Computed values

HSE06-D3(BJ)//r²SCAN+rVV10 gives the reaction HfCl4 → HfCl3* + Cl* at a full inhibitor layer of pinacolborane (bound by HBpin + H* → BC6H12O2* + H2; 3.3 per nm²), less one molecule per cell, on amorphous HfO₂ surface bearing 6.7 OH groups per nm² (A = 1.19 nm² per cell) (remark: not checked against measurements; one patch of a glass that a learned potential made; the top may be a constrained point on the way into the layer) an ETS − E(separated reactants) of -0.69 eV and an increase in TS energy caused by the inhibitor, relative to the uninhibited surface, each at its best site of 1.67 eV.
optB88-vdW//r²SCAN+rVV10 predicts that the reaction [C6H6N]* + HfCl4 → Cl* + [C6H6N]HfCl3* at a full inhibitor layer of aniline (bound by aniline → C6H6N* + ½ H2; 2.7 per nm²) on W(110) (clean surface) (A = 1.48 nm² per cell) (remark: not checked against measurements; from a constrained structure, not a true saddle) has an ETS − E(separated reactants) of -0.62 eV.
r²SCAN+rVV10 gives the reaction [C7H5O2]* + HfCl4 → Cl* + [C7H5O2]HfCl3* at a full inhibitor layer of benzoic acid (bound by PhCOOH → C7H5O2* + ½ H2; 5.4 per nm²), less one molecule per cell, on bare Cu(111) (1.48 nm² cell) (remark: not checked against measurements; the top may be a constrained point on the way into the layer) an ETS − E(separated reactants) of 0.64 eV.
optB88-vdW//r²SCAN+rVV10 gives the reaction O-H* + Ru(tmm)(CO)3 → O-Ru(CO)3(tmm·H)* (Ru(tmm)(CO)3 = tricarbonyl(trimethylenemethane)ruthenium) at a full inhibitor layer of 1,3-diisopropylimidazol-2-ylidene (bound by IiPr + H* → C9H17N2*; 0.7 per nm²) on amorphous SiO2 with 4.1 OH per nm² (1.45 nm² cell) (remark: not checked against measurements; one patch of a glass that a learned potential made; the slab has a lower form) an ETS − E(separated reactants) of 0.17 eV, a barrier height measured from the adsorbed state of 1.05 eV, an increase in TS energy caused by the inhibitor, relative to the uninhibited surface, each at its best site of 0.27 eV and a ΔE, separated reactants → adsorbed products of -1.02 eV.
rev-vdW-DF2//r²SCAN+rVV10 predicts that the reaction Ru(EtCp)2 → C14H17Ru* + H* (by C-H scission, on the surface's metal atoms; Ru(EtCp)2 = bis(ethylcyclopentadienyl)ruthenium) at a full inhibitor layer of (dimethylamino)trimethylsilane (bound by SiMe3(NMe2) → SiC3H9* + C2H6N*; 1.1 per nm²), less one molecule per cell, on 0.25 ML O(hcp)/Ru(0001) in the (2×2) phase (A = 1.76 nm² per cell) (remark: not checked against measurements) has an ETS − E(separated reactants) of -0.74 eV, a barrier height measured from the adsorbed state of 0.47 eV, an increase in TS energy caused by the inhibitor, relative to the uninhibited surface, each at its best site of 0.08 eV and a ΔE, separated reactants → adsorbed products of -1.05 eV.
r²SCAN+rVV10 predicts that the reaction Mo(cht)(CO)3 → Mo(cht)(CO)2* + CO* (Mo(cht)(CO)3 = tricarbonyl(cycloheptatriene)molybdenum) at a full inhibitor layer of trimethoxy(propyl)silane (bound by Si(nPr)(OMe)3 → SiC5H13O2* + CH3O*; 1.7 per nm²) on pristine TiN(100) (A = 1.78 nm² per cell) (remark: not checked against measurements; the top may be a constrained point on the way into the layer) has an ETS − E(separated reactants) of 0.47 eV, a barrier height measured from the adsorbed state of 1.55 eV and an increase in TS energy caused by the inhibitor, relative to the uninhibited surface, each at its best site of 1.53 eV.